C$_7$H$_7$NO$_3$S (#2) (at 2 GPa) was studied in PET-MAD-S 1.6+D3(BJ) (machine-learned potential), where its lowest zone-centre optic mode frequency (negative when imaginary) equals 65.25 1/cm.
Ag$_2$F$_5$OP (#44) was studied in SevenNet-0+D3(BJ) (machine-learned potential), where its lowest zone-centre optic mode frequency (negative when imaginary) equals -48.79 1/cm.
Within PET-OMAD-S (machine-learned potential), HfMoNb (#156) is found to have a lowest zone-centre optic mode frequency (negative when imaginary) of 113.2 1/cm.
Within DFT (PBEsol), MgAgCd2Te4 (Ama2) is found to have a lowest zone-centre optic mode frequency (negative when imaginary) of 25.65 1/cm.